First-principles data

Crystal; Space group; System; measured; Method; Formation enthalpy [eV/atom]
TaC2O6; P-4, #81; -; -; r²SCAN+rVV10; -1.97
Y3VPd12; Im-3m, #229; -; -; DFT-r2SCAN; -0.72
Nb6Sb2H; P-4m2; -; -; DFT-r2SCAN; -0.35
Li3AlF6; C2/m, #12; -; Li3AlF6 (rhomb): formation enthalpy -3376.5 kJ/mol (298 K); r²SCAN0; -3.52
Y2Cr3Sn5; Ibam, #72; -; -; DFT-r2SCAN; -0.21
Li10Rh2H7; P4/mmm, #123; -; -; DFT-r2SCAN; -0.31
Cr2Mo2Te5; C2/m, #12; -; -; r²SCAN+rVV10; -0.18
Mn3Te4; P-43m, #215; -; -; DFT-r2SCAN; -0.37
Cu2(SeO4)F2; Ccce, #68; -; -; r²SCAN+rVV10; -1.03
Ni5ZrO4(BO3)2; Pmc21; -; -; DFT-HSE06; -2.09
Mg2GeS4; Pnma, #62; -; -; DFT-r2SCAN; -1.17
ScCo6Ga6; Immm; -; -; DFT-PBEsol; -0.37
In3Te4Br; Cm, #8; -; -; r²SCAN+rVV10; -0.51
MoS; Pm; no spin; -; r²SCAN+rVV10; -0.67
Sr3Nb2CS4; Cmcm; -; -; DFT-r2SCAN; -1.78
CrP4; P21/c, #14; -; -; r²SCAN+rVV10; -0.29